Computed values

We ran LDA on ordered W₀.₅Mo₀.₅SSe [P6̄m2] and found that its orientationally averaged effective hole mass (harmonic average) is 0.754 m_0. We ran PBEsol on Sn7Si [P-43m] and found that its crystallographic density D_x is 5.476 g/cc, its ⟨d_NN⟩ is 2.706 Å, its lattice parameter a is 6.387 Å and its average Sn-site bond length (4 nearest neighbors) is 2.785 Å.